Relaxed structures from a DFT study of an N vacancy near the interface of HfO2 on GaN(0001)

They can include metastable forms and reference structures, such as a clean host or a free molecule. Learned potentials proposed many of the starting structures, and made any amorphous part.

A periodic cell (Ga75H4Hf36N74O73, charge +3), relaxed in HSE06:
262
Lattice="11.4785 0 0 -0.4415 11.47 0 0.3635 -0.1144 23.3649" pbc="T T T"
N 8.911 2.639 0.038
N 6.719 0.455 0.074
N 0.575 1.666 0.124
N 5.763 3.456 0.052
N 2.554 4.043 0.137
N 10.932 4.762 0.133
N 4.854 6.442 0.134
N 10.259 7.899 0.068
N 0.984 10.3 0.11
N 1.835 7.082 0.245
N 7.005 8.665 0.204
N 4.156 9.378 0.205
N 3.647 1.034 0.32
N 7.996 5.673 0.255
N 9.328 10.972 0.299
Ga 4.359 4.62 0.749
Ga 0.534 8.48 0.734
Ga 8.829 9.114 0.703
Ga 8.478 0.883 0.795
Ga 5.383 1.68 0.837
Ga 10.693 2.952 0.791
Ga 7.535 3.829 0.783
Ga 1.218 5.299 0.835
Ga 9.812 6.148 0.83
Ga 5.84 10.114 0.849
Ga 2.791 10.644 0.76
Ga 2.232 2.251 0.904
Ga 6.634 6.89 0.961
Ga 3.554 7.667 0.966
Ga -0.346 11.46 0.955
N 4.431 4.595 2.73
N 0.493 8.424 2.721
N 8.87 9.162 2.707
N 2.722 10.698 2.746
N 8.453 0.787 2.75
N 5.365 1.567 2.774
N 2.253 2.281 2.83
N 10.655 3.023 2.771
N 7.558 3.833 2.752
N 1.333 5.336 2.785
N 9.758 6.124 2.78
N 5.814 9.997 2.793
N 0.051 -0.014 2.853
N 6.654 6.875 2.855
N 3.57 7.647 2.868
Ga 6.695 0.298 3.423
Ga 3.601 1.009 3.404
Ga 8.887 2.555 3.416
Ga 5.783 3.349 3.403
Ga 2.682 4.079 3.412
Ga 11.057 4.816 3.415
Ga 8.005 5.601 3.438
Ga 4.884 6.345 3.443
Ga 1.772 7.127 3.407
Ga 10.2 7.919 3.379
Ga 7.123 8.688 3.411
Ga 4.047 9.454 3.415
Ga 0.962 10.181 3.404
Ga 9.299 10.936 3.399
Ga 0.485 1.778 3.463
N 10.185 7.891 5.347
N 6.684 0.241 5.372
N 3.591 1.004 5.361
N 0.482 1.774 5.41
N 8.882 2.527 5.386
N 5.789 3.304 5.363
N 2.695 4.063 5.372
N 11.073 4.816 5.381
N 7.997 5.584 5.392
N 4.906 6.337 5.38
N 1.789 7.114 5.377
N 7.113 8.645 5.374
N 4.03 9.414 5.367
N 0.928 10.183 5.357
N 9.306 10.932 5.359
Ga 11.509 -0.021 5.991
Ga 8.443 0.734 6.015
Ga 5.361 1.508 5.988
Ga 2.261 2.273 5.996
Ga 10.638 3.045 6.04
Ga 7.554 3.795 6.013
Ga 4.461 4.562 6.008
Ga 1.361 5.317 5.995
Ga 9.765 6.108 6
Ga 6.665 6.861 6.012
Ga 3.582 7.618 5.956
Ga 0.46 8.408 5.97
Ga 8.871 9.159 6.017
Ga 5.794 9.921 5.998
Ga 2.695 10.687 5.969
N 5.375 1.463 7.944
N 3.583 7.576 7.918
N 0.446 8.405 7.933
N 2.678 10.668 7.913
N 11.497 -0.015 7.956
N 8.438 0.696 7.982
N 2.265 2.259 7.961
N 10.648 3.044 8.029
N 7.558 3.764 7.981
N 4.467 4.538 7.963
N 1.376 5.307 7.99
N 9.769 6.091 7.97
N 6.658 6.831 7.984
N 8.866 9.149 7.988
N 5.773 9.875 7.962
Ga 1.794 7.138 8.407
Ga 3.602 0.968 8.533
Ga 3.979 9.367 8.512
Ga 0.909 10.194 8.538
Ga 6.678 0.168 8.601
Ga 0.506 1.742 8.598
Ga 8.876 2.466 8.591
Ga 5.773 3.247 8.576
Ga 2.725 4.025 8.593
Ga 11.083 4.844 8.629
Ga 8.005 5.562 8.574
Ga 4.888 6.309 8.621
Ga 10.172 7.872 8.615
Ga 7.108 8.617 8.611
Ga 9.324 10.918 8.661
O 1.701 7.192 10.327
N 3.883 9.308 10.441
N 3.627 0.95 10.466
N 5.769 3.195 10.526
N 8.025 5.517 10.528
N 0.897 10.208 10.491
N 6.68 0.056 10.595
N 0.535 1.751 10.586
N 8.894 2.415 10.575
N 2.743 4.023 10.596
N 4.884 6.25 10.615
N 10.175 7.859 10.586
N 7.097 8.579 10.588
N 11.149 4.884 10.684
N 9.349 10.911 10.653
Ga 7.544 3.717 10.996
Ga 1.515 5.396 11.039
Ga 5.389 1.396 11.149
Ga 2.342 2.198 11.125
Ga 10.669 3.035 11.069
Ga 6.693 6.779 11.137
Ga 0.421 8.479 11.061
Ga 5.642 9.72 11.104
Ga 2.673 10.667 11.077
Ga 11.55 -0.02 11.28
Ga 8.408 0.613 11.27
Ga 4.504 4.447 11.329
Ga 9.712 6.11 11.311
Ga 8.854 9.124 11.338
Ga 3.706 7.582 11.353
O 2.502 6.329 12.467
O 4.817 8.6 12.694
O 7.495 3.545 12.849
O 5.463 1.024 12.943
O 10.589 2.85 12.945
O 0.735 8.573 12.926
H 8.852 9.171 12.89
O 2.641 10.775 12.916
O 2.508 1.946 13
O 6.679 6.603 12.989
O 9.395 6.283 13.119
O 0.4 0.069 13.169
O 4.739 4.092 13.198
O 8.337 0.641 13.284
Hf 8.863 2.504 13.947
Hf 0.711 2.025 13.994
Hf 1.321 6.929 13.973
Hf 3.957 0.829 14.077
Hf 6.552 4.892 14.063
Hf 5.604 7.842 14.316
Hf 1.193 10.144 14.277
O 4.828 6.079 14.62
O 1.629 3.714 14.666
O 11.376 5.806 14.664
O 7.001 9.225 14.819
O 8.51 4.237 15.023
Hf 9.381 6.121 15.042
Hf 3.757 4.394 15.107
Hf 7.187 11.279 15.108
O 2.871 10.732 15.333
O 10.366 1.997 15.369
O 2.443 5.986 15.387
O 1.522 8.29 15.401
O 5.632 0.412 15.592
O 1.365 1.028 15.588
O 3.91 2.303 15.619
O 7.331 6.521 15.597
O 7.841 1.79 15.762
O 5.796 4.035 15.789
O -0.143 10.07 15.785
O 4.354 8.466 16.005
O 8.771 10.749 16.124
Hf 0.773 4.748 16.255
O 9.706 7.807 16.313
Hf 11.109 0.27 16.716
Hf 7.869 8.763 16.699
O 10.128 4.935 16.783
Hf 4.238 10.423 16.816
Hf 5.9 2.179 16.873
Hf 3.01 7.226 16.922
Hf 9.277 3.002 17.03
O 2.646 4.166 17.021
O 6.373 10.228 17.039
Hf 2.457 2.048 17.232
O 4.545 5.77 17.156
Hf 0.035 8.566 17.222
O 0.319 3.116 17.295
O 0.702 6.452 17.39
Hf 6.588 5.51 17.454
O 7.425 3.516 17.62
O 3.637 0.444 17.839
O 2.056 8.876 17.849
O 6.753 7.553 17.955
O 1.056 0.879 18.11
O 9.914 1.397 18.067
O 10.704 10.192 18.176
O 4.385 2.751 18.253
O 6.193 0.869 18.401
O 8.439 5.959 18.599
Hf 10.381 5.756 18.718
O 8.246 9.464 18.655
Hf 3.707 4.7 18.823
O 4.514 9.76 18.765
O 3.051 6.685 18.938
O 10.739 7.713 19.082
Hf 11.551 2.276 19.248
O 5.75 4.911 19.238
Hf 6.454 10.507 19.157
O 2.024 3.223 19.337
O 10.126 3.8 19.323
Hf 4.386 0.992 19.748
Hf 2.917 8.873 19.71
Hf 7.848 7.574 19.799
Hf 9.732 10.45 19.917
O 8.407 0.107 20.382
O 2.539 10.685 20.447
O 11.345 0.604 20.467
O 6.486 8.926 20.499
O 5.814 -0.034 20.77
O 5.592 2.422 20.753
O 10.012 5.936 20.887
O 1.507 7.926 20.927
O 9.139 8.677 20.929
O 3.872 4.683 20.972
O 4.093 7.861 21.036
O 2.845 1.558 21.135
O 1.324 5.278 21.082
O 11.275 9.818 21.135
O 11.568 2.964 21.233
O 7.955 3.433 21.175
Hf 6.115 4.351 21.171
O 6.873 6.416 21.203
Hf 10.963 7.796 21.273
Hf 7.187 1.292 21.484
Hf 2.064 3.437 21.507
Hf 1.487 -0.087 21.592
Hf 9.946 4.008 21.608
Hf 2.737 6.47 21.635
Hf 5.77 8.045 22.134
H 8.213 5.803 22.637
H 3.972 1.026 22.673
H 9.768 10.906 22.654

A periodic cell (Ga75H4Hf36N74O73, charge +2, net moment 1 μB), relaxed in HSE06:
262
Lattice="11.4785 0 0 -0.4415 11.47 0 0.3635 -0.1144 23.3649" pbc="T T T"
N 6.715 0.443 0.071
N 0.572 1.656 0.147
N 8.921 2.629 0.056
N 5.76 3.448 0.059
N 2.552 4.032 0.133
N 10.936 4.745 0.138
N 10.253 7.883 0.077
N 0.979 10.283 0.118
N 4.846 6.44 0.157
N 1.83 7.061 0.242
N 7.002 8.658 0.214
N 4.148 9.372 0.216
N 3.643 1.024 0.326
N 7.986 5.668 0.273
N 9.326 10.959 0.305
Ga 4.357 4.615 0.746
Ga 0.531 8.461 0.732
Ga 8.828 9.1 0.709
Ga 8.476 0.873 0.791
Ga 5.379 1.673 0.829
Ga 10.697 2.944 0.808
Ga 7.535 3.819 0.779
Ga 1.216 5.284 0.837
Ga 9.808 6.13 0.828
Ga 2.783 10.636 0.766
Ga 2.231 2.243 0.91
Ga 5.833 10.107 0.851
Ga 6.624 6.882 0.969
Ga 3.541 7.658 0.969
Ga -0.345 11.447 0.962
N 8.445 0.784 2.75
N 4.416 4.599 2.737
N 0.486 8.419 2.73
N 8.864 9.158 2.715
N 5.353 1.567 2.773
N 2.246 2.282 2.838
N 10.649 3.022 2.787
N 7.547 3.833 2.753
N 1.322 5.336 2.793
N 9.749 6.12 2.786
N 5.804 9.998 2.799
N 2.71 10.697 2.757
N 6.639 6.876 2.865
N 3.554 7.649 2.877
N -0.395 11.449 2.865
Ga 6.684 0.302 3.42
Ga 3.59 1.008 3.412
Ga 8.874 2.555 3.413
Ga 5.769 3.352 3.397
Ga 2.668 4.08 3.419
Ga 11.049 4.816 3.426
Ga 7.993 5.601 3.437
Ga 1.762 7.125 3.422
Ga 10.194 7.914 3.386
Ga 7.114 8.689 3.412
Ga 4.035 9.453 3.421
Ga 0.954 10.172 3.421
Ga 9.291 10.934 3.401
Ga 0.479 1.774 3.469
Ga 4.867 6.35 3.454
N 6.667 0.257 5.367
N 3.57 1.009 5.371
N 0.469 1.776 5.416
N 8.862 2.539 5.38
N 5.765 3.321 5.358
N 2.668 4.074 5.381
N 11.055 4.825 5.395
N 7.976 5.596 5.391
N 4.879 6.354 5.4
N 1.775 7.118 5.399
N 10.179 7.894 5.36
N 7.102 8.658 5.373
N 4.015 9.422 5.375
N 0.92 10.174 5.382
N 9.296 10.936 5.361
Ga 11.5 -0.02 5.998
Ga 8.431 0.745 6.007
Ga 5.341 1.526 5.985
Ga 2.243 2.285 6.009
Ga 10.619 3.047 6.039
Ga 7.53 3.808 6.008
Ga 4.432 4.571 6.012
Ga 1.339 5.326 6.021
Ga 9.741 6.114 6.01
Ga 6.648 6.878 6.013
Ga 3.558 7.64 5.989
Ga 0.449 8.401 6.008
Ga 8.861 9.162 6.021
Ga 5.781 9.937 5.992
Ga 2.688 10.691 5.994
N 5.346 1.503 7.934
N 5.766 9.915 7.942
N 2.677 10.674 7.944
N 11.496 -0.016 7.958
N 8.431 0.715 7.963
N 2.239 2.286 7.974
N 10.619 3.044 8.018
N 7.522 3.789 7.97
N 4.418 4.559 7.963
N 1.333 5.325 8.025
N 9.727 6.101 7.976
N 6.632 6.867 7.981
N 3.549 7.622 7.968
N 0.433 8.388 7.993
N 8.861 9.153 7.988
Ga 3.58 0.993 8.539
Ga 1.78 7.128 8.486
Ga 6.659 0.215 8.58
Ga 0.482 1.75 8.601
Ga 8.837 2.492 8.584
Ga 5.739 3.285 8.581
Ga 2.68 4.054 8.637
Ga 11.025 4.84 8.639
Ga 7.959 5.582 8.582
Ga 4.864 6.326 8.595
Ga 7.087 8.665 8.613
Ga 4.012 9.413 8.575
Ga 0.903 10.193 8.559
Ga 9.313 10.927 8.646
Ga 10.14 7.865 8.653
N 6.665 0.184 10.527
N 3.602 0.973 10.462
N 5.711 3.276 10.526
N 7.924 5.559 10.534
O 1.768 7.156 10.514
N 3.993 9.387 10.533
N 0.902 10.186 10.502
N 0.504 1.753 10.577
N 8.824 2.453 10.555
N 2.671 4.058 10.648
N 4.816 6.3 10.559
N 10.145 7.826 10.638
N 7.077 8.668 10.562
N 9.339 10.916 10.623
N 10.993 4.848 10.657
Ga 5.36 1.475 11.13
Ga 2.314 2.205 11.146
Ga 10.595 2.997 11.075
Ga 7.482 3.752 11.052
Ga 6.615 6.879 11.068
Ga 0.376 8.481 11.122
Ga 2.679 10.686 11.094
Ga 8.395 0.644 11.206
Ga 1.301 5.271 11.227
Ga 3.602 7.638 11.158
Ga 11.537 -0.027 11.267
Ga 4.455 4.522 11.349
Ga 8.822 9.145 11.341
Ga 5.744 9.928 11.263
Ga 9.596 6.084 11.37
O 5.416 1.292 12.934
O 10.52 2.753 12.926
O 7.471 3.619 12.912
O 6.426 6.883 12.902
H 8.835 9.181 12.898
O 2.641 10.77 12.918
O 2.476 1.913 12.99
O 3.414 7.595 13.013
O 0.672 8.57 12.953
O 0.376 0.023 13.133
O 8.296 0.558 13.144
O 5.626 9.873 13.116
O 4.661 4.387 13.207
O 9.057 6.074 13.178
Hf 8.763 2.409 13.941
Hf 1.591 7.019 13.886
Hf 0.666 1.991 13.973
Hf 3.969 0.812 14.059
Hf 6.773 5.224 14.053
Hf 5.21 8.073 14.145
Hf 1.168 10.169 14.289
O 0.047 5.901 14.563
O 1.558 3.634 14.661
O 5.149 6.196 14.849
Hf 7.008 11.002 14.773
O 6.905 8.9 14.957
O 8.823 4.084 15.082
Hf 9.574 6.057 15.095
Hf 4.008 4.444 15.172
O 10.345 1.833 15.338
O 2.596 5.951 15.298
O 2.836 10.707 15.339
O 1.5 8.263 15.393
O 5.601 0.285 15.516
O 1.365 0.937 15.52
O 7.756 1.624 15.602
O 3.99 2.304 15.587
O 5.99 4.009 15.694
O 7.616 6.28 15.699
O 11.293 10.015 15.76
O 8.641 10.606 15.914
O 4.226 8.458 15.995
Hf 0.861 4.743 16.178
O 9.775 7.757 16.341
Hf 11.035 0.212 16.647
Hf 6.022 2.093 16.746
Hf 7.891 8.726 16.67
O 10.26 4.979 16.825
Hf 4.191 10.368 16.829
Hf 9.393 3.009 16.937
O 2.659 4.128 17
Hf 2.975 7.14 16.968
O 4.562 5.619 17.144
O 6.293 10.112 17.062
Hf 2.46 2.005 17.15
O 0.308 3.11 17.234
Hf 0.066 8.532 17.191
O 0.882 6.475 17.311
Hf 6.647 5.423 17.406
O 7.526 3.433 17.558
O 3.597 0.418 17.834
O 6.752 7.454 17.931
O 2.091 8.855 17.852
O 1.024 0.843 18.006
O 9.914 1.36 18.015
O 10.651 10.138 18.143
O 4.424 2.708 18.203
O 6.188 0.835 18.343
O 8.483 5.906 18.651
O 8.213 9.432 18.655
Hf 3.752 4.599 18.81
Hf 10.412 5.717 18.765
O 4.483 9.756 18.805
O 3.115 6.631 18.958
O 10.87 7.646 19.084
Hf 6.432 10.475 19.111
Hf 11.568 2.215 19.195
O 5.806 4.84 19.224
O 2.05 3.133 19.306
O 10.172 3.756 19.336
Hf 4.4 1.001 19.689
Hf 2.913 8.835 19.72
Hf 7.775 7.534 19.762
Hf 9.713 10.399 19.892
O 8.413 0.075 20.371
O 11.363 0.55 20.409
O 2.486 10.629 20.445
O 6.457 8.908 20.5
O 5.806 -0.042 20.738
O 5.608 2.401 20.729
O 10.065 5.873 20.926
O 1.509 7.876 20.948
O 9.137 8.589 20.858
O 3.905 4.628 20.967
O 1.355 5.212 21.036
O 2.869 1.508 21.14
Hf 6.138 4.32 21.147
O 4.085 7.829 21.064
O 11.599 2.889 21.22
O 7.977 3.388 21.178
O 6.848 6.394 21.214
O 11.233 9.787 21.167
Hf 10.964 7.761 21.268
Hf 7.185 1.25 21.457
Hf 2.082 3.379 21.488
Hf 9.977 3.942 21.589
Hf 2.748 6.415 21.627
Hf 1.033 11.345 21.579
Hf 5.765 8.031 22.138
H 8.222 5.784 22.65
H 3.957 1.008 22.677
H 9.773 10.886 22.66

A periodic cell (Ga75H4Hf36N74O73, charge +1), relaxed in HSE06:
262
Lattice="11.4785 0 0 -0.4415 11.47 0 0.3635 -0.1144 23.3649" pbc="T T T"
N 6.718 0.452 0.077
N 8.923 2.637 0.062
N 5.764 3.454 0.067
N 2.556 4.039 0.138
N 10.94 4.754 0.146
N 10.255 7.893 0.081
N 0.981 10.292 0.122
N 0.575 1.661 0.156
N 4.851 6.446 0.16
N 1.835 7.07 0.245
N 7.004 8.666 0.217
N 4.152 9.38 0.22
N 3.646 1.032 0.328
N 7.989 5.676 0.278
N 9.328 10.967 0.31
Ga 0.534 8.47 0.735
Ga 8.831 9.109 0.714
Ga 8.479 0.882 0.798
Ga 5.382 1.681 0.837
Ga 10.7 2.952 0.811
Ga 7.538 3.827 0.784
Ga 4.361 4.621 0.751
Ga 1.221 5.292 0.841
Ga 9.812 6.139 0.833
Ga 2.785 10.644 0.769
Ga 2.234 2.252 0.915
Ga 5.836 10.114 0.855
Ga 6.627 6.891 0.973
Ga 3.547 7.666 0.972
Ga -0.342 11.454 0.968
N 4.422 4.607 2.74
N 0.491 8.427 2.731
N 8.869 9.166 2.719
N 8.45 0.792 2.756
N 5.357 1.575 2.78
N 2.251 2.29 2.841
N 10.654 3.03 2.79
N 7.552 3.841 2.759
N 1.328 5.344 2.794
N 9.754 6.128 2.789
N 5.809 10.006 2.802
N 2.715 10.706 2.759
N 0.05 -0.013 2.869
N 6.645 6.884 2.869
N 3.56 7.657 2.878
Ga 6.689 0.31 3.428
Ga 3.594 1.017 3.42
Ga 8.88 2.564 3.421
Ga 5.774 3.361 3.407
Ga 2.673 4.089 3.427
Ga 11.055 4.825 3.433
Ga 7.999 5.61 3.446
Ga 1.768 7.132 3.428
Ga 10.2 7.921 3.393
Ga 7.118 8.697 3.419
Ga 4.04 9.462 3.426
Ga 0.96 10.18 3.426
Ga 9.296 10.942 3.409
Ga 0.484 1.782 3.476
Ga 4.872 6.358 3.461
N 6.674 0.266 5.372
N 3.576 1.018 5.377
N 0.475 1.784 5.418
N 8.869 2.548 5.386
N 5.77 3.33 5.364
N 2.674 4.082 5.383
N 11.064 4.833 5.394
N 7.985 5.604 5.397
N 4.887 6.36 5.402
N 1.783 7.127 5.396
N 10.185 7.9 5.361
N 7.108 8.665 5.377
N 4.023 9.432 5.375
N 0.927 10.184 5.382
N 9.302 10.944 5.365
Ga 11.508 -0.012 6.005
Ga 8.439 0.754 6.016
Ga 5.347 1.535 5.995
Ga 2.249 2.297 6.023
Ga 7.536 3.816 6.019
Ga 4.434 4.58 6.027
Ga 1.347 5.337 6.036
Ga 9.752 6.119 6.023
Ga 6.654 6.884 6.023
Ga 3.565 7.648 5.995
Ga 0.457 8.408 6.014
Ga 8.869 9.168 6.029
Ga 5.787 9.945 6.001
Ga 2.694 10.699 6.003
Ga 10.628 3.058 6.051
N 5.352 1.511 7.94
N 5.777 9.924 7.947
N 2.685 10.682 7.949
N 11.504 -0.009 7.96
N 8.441 0.723 7.969
N 2.245 2.296 7.98
N 10.63 3.054 8.021
N 7.528 3.796 7.977
N 4.418 4.566 7.974
N 1.344 5.341 8.016
N 9.742 6.104 7.983
N 6.64 6.873 7.987
N 3.564 7.634 7.96
N 0.44 8.4 7.981
N 8.868 9.159 7.991
Ga 3.584 1.004 8.549
Ga 1.792 7.142 8.507
Ga 6.667 0.225 8.586
Ga 0.489 1.757 8.61
Ga 8.851 2.503 8.591
Ga 5.74 3.296 8.592
Ga 7.974 5.59 8.591
Ga 4.867 6.335 8.605
Ga 7.096 8.671 8.621
Ga 4.022 9.419 8.585
Ga 0.91 10.197 8.569
Ga 2.671 4.073 8.681
Ga 11.054 4.851 8.68
Ga 10.155 7.87 8.656
Ga 9.324 10.932 8.652
O 1.813 7.278 10.445
N 6.674 0.194 10.531
N 3.611 0.975 10.471
N 5.717 3.284 10.535
N 7.933 5.568 10.541
N 4.017 9.402 10.541
N 0.907 10.196 10.51
N 0.508 1.748 10.584
N 8.832 2.457 10.561
N 4.821 6.31 10.569
N 10.162 7.832 10.635
N 7.089 8.672 10.57
N 9.35 10.917 10.626
N 2.658 4.057 10.656
N 11.016 4.839 10.657
Ga 5.366 1.483 11.138
Ga 2.321 2.219 11.141
Ga 10.61 3.012 11.072
Ga 7.49 3.761 11.051
Ga 6.62 6.882 11.075
Ga 0.413 8.464 11.11
Ga 2.687 10.687 11.097
Ga 8.407 0.649 11.197
Ga 3.586 7.646 11.155
Ga 11.549 -0.027 11.278
Ga 4.43 4.524 11.345
Ga 8.843 9.14 11.342
Ga 5.757 9.936 11.266
Ga 9.636 6.071 11.358
Ga 1.304 5.262 11.515
O 5.417 1.284 12.945
O 10.535 2.747 12.93
O 7.476 3.622 12.914
O 6.429 6.89 12.913
H 8.845 9.187 12.9
O 2.644 10.764 12.924
O 2.48 1.913 12.997
O 3.423 7.643 13.027
O 0.687 8.554 12.955
O 8.304 0.561 13.133
O 5.657 9.894 13.126
O 0.389 0.016 13.151
O 4.68 4.384 13.213
O 9.083 6.085 13.168
Hf 1.59 6.957 13.826
Hf 8.773 2.411 13.93
Hf 0.676 1.983 13.978
Hf 6.733 5.215 14.044
Hf 3.959 0.805 14.061
Hf 5.2 8.075 14.146
Hf 1.178 10.116 14.29
O 0.032 5.904 14.622
O 1.578 3.614 14.706
Hf 6.991 11.007 14.737
O 5.118 6.202 14.845
O 6.889 8.907 14.973
O 8.842 4.075 15.079
Hf 9.557 6.059 15.084
Hf 3.984 4.443 15.173
O 10.344 1.829 15.342
O 2.578 5.953 15.302
O 2.829 10.702 15.345
O 1.465 8.243 15.416
O 5.597 0.28 15.52
O 1.366 0.961 15.552
O 7.741 1.634 15.584
O 3.991 2.303 15.596
O 5.97 4.013 15.7
O 7.592 6.254 15.687
O 11.28 10.036 15.749
O 8.62 10.619 15.906
O 4.218 8.464 16.004
Hf 0.843 4.754 16.191
O 9.756 7.766 16.34
Hf 11.052 0.231 16.656
Hf 6.02 2.099 16.737
Hf 7.894 8.769 16.672
O 10.235 4.983 16.843
Hf 4.184 10.372 16.838
Hf 9.39 3.013 16.923
O 2.652 4.14 17.017
Hf 2.951 7.158 16.954
Hf 2.453 2.019 17.149
O 4.557 5.633 17.146
O 6.277 10.115 17.09
Hf 0.058 8.535 17.162
O 0.286 3.121 17.251
O 0.861 6.468 17.349
Hf 6.646 5.435 17.403
O 7.524 3.44 17.551
O 3.595 0.432 17.834
O 6.765 7.465 17.929
O 2.081 8.87 17.857
O 1.028 0.859 18.028
O 9.913 1.371 18.024
O 10.651 10.147 18.137
O 4.417 2.721 18.215
O 6.188 0.854 18.35
O 8.477 5.906 18.668
O 8.211 9.454 18.665
Hf 3.749 4.62 18.808
Hf 10.413 5.73 18.767
O 4.471 9.783 18.824
O 3.11 6.651 18.959
O 10.844 7.663 19.09
Hf 6.427 10.492 19.123
Hf 11.564 2.232 19.208
O 5.803 4.852 19.227
O 2.04 3.158 19.32
O 10.179 3.778 19.377
Hf 4.402 1.018 19.683
Hf 2.905 8.843 19.718
Hf 7.784 7.548 19.757
Hf 9.715 10.415 19.889
O 8.413 0.093 20.38
O 11.358 0.564 20.417
O 6.455 8.917 20.5
O 2.476 10.635 20.452
O 5.805 -0.022 20.748
O 5.609 2.418 20.734
O 10.057 5.895 20.942
O 9.131 8.614 20.87
O 3.901 4.649 20.97
O 1.501 7.887 20.952
O 2.871 1.52 21.141
Hf 6.138 4.337 21.144
O 1.345 5.226 21.05
O 4.082 7.843 21.071
O 11.605 2.894 21.24
O 7.977 3.406 21.186
O 6.851 6.409 21.214
O 11.232 9.803 21.17
Hf 10.956 7.777 21.267
Hf 7.185 1.267 21.465
Hf 2.084 3.392 21.488
Hf 9.982 3.961 21.59
Hf 2.742 6.429 21.628
Hf 1.032 11.359 21.583
Hf 5.768 8.039 22.135
H 3.962 1.017 22.679
H 8.226 5.791 22.654
H 9.775 10.892 22.664
